Q: What does r²SCAN give for YScTeO6 (P-31c, no. 163) (at 300 K)?
A: The lattice thermal conductivity is 9.6 W/(m K), the isotopically pure lattice thermal conductivity is 9.6 W/(m K), the lattice thermal conductivity in 100 nm grains is 5.8 W/(m K), the lattice thermal diffusivity is 4.0 mm²/s, the isochoric heat capacity is 2.39 MJ/(m³ K) and the heat capacity weighted anharmonic linewidth percent of frequency is 1.2.

Q: What does r2SCAN+U and HSE06 give for LiMnBO3 (P-6)?
A: The largest shear thickness coupling k2 is 4.3 %, the largest clamped film e31f is 0.60 C/m² and the largest harvesting figure is 5.5 GPa.

Q: What does r²SCAN give for Ti3O (P312, no. 149)?
A: The vibrational free energy (50 K) is 54 meV/atom, the vibrational free energy (100 K) is 53 meV/atom, the vibrational free energy (200 K) is 45 meV/atom, the vibrational free energy (298 K) is 27 meV/atom, the vibrational free energy (600 K) is -64 meV/atom and the vibrational free energy (1000 K) is -243 meV/atom.

Task: estimate the r2SCAN+rVV10 result for Na3InCl6 (P-31c, no. 163).
Answer: rms displacement at 298 K (Na, c) 0.172 Å, rms displacement at 298 K (Na, perpendicular to c) 0.164 Å, rms displacement at 298 K (In, c) 0.135 Å, rms displacement at 298 K (In, perpendicular to c) 0.138 Å, rms displacement at 298 K (Cl, c) 0.162 Å and rms displacement at 298 K (Cl, perpendicular to c) 0.162 Å

Task: estimate the r²SCAN result for 3R-cuprous aluminate (at 300 K).
Answer: cubic forces at classical thermal displacements percent of harmonic 14, four phonon percent of heat carrying phonons scattering 9 and tunnelling percent of conductivity 0.00

Q: What does r²SCAN give for MgMoO4·H2O (P-1, no. 2)?
A: The rms displacement along one axis at 0 K (Mg) is 0.052 Å, the rms displacement along one axis at 0 K (Mo) is 0.035 Å, the rms displacement along one axis at 0 K (O) is 0.066 Å and the rms displacement along one axis at 0 K (H) is 0.156 Å.

Task: estimate the r2SCAN and PBEsol+U result for Nd4MnOSe6 (P63mc).
Answer: static permittivity 23.5

Task: estimate the r²SCAN result for V6SnSb (Pm-3).
Answer: electron phonon coupling lambda 1.02, three lowest branches share of lambda 31 %, superconducting temperature 13 K, superconducting temperature anisotropic 13 K, superconducting temperature by McMillan's formula 13 K and superconducting temperature by Allen and Dynes formula 14 K